Simulation summary

Within r²SCAN, the (10-11) surface of Au4Zn (space group R-3m, no. 166) (10.0 Å thin film) is found to have a mean distance to the nearest neighbour of 2.683 Å, a distance between the film's outermost nuclei of 8.998 Å and a shortest distance between two atoms of 2.561 Å.